{"compound": "TiVO4", "space_group": "Pmn21", "method": "PBE", "largest spin moment on one atom [μB]": 0.715}
{"compound": "CoF₄Ni", "space_group": "Cmmm, no. 65", "system": "(0 1 0) face, 6.7 Å slab", "method": "PBE", "largest spin moment on one atom [μB]": 2.713, "density of states within about 0.2 eV of the Fermi level [states/eV per atom]": 1.112, "spin polarisation near the Fermi level [%]": -100}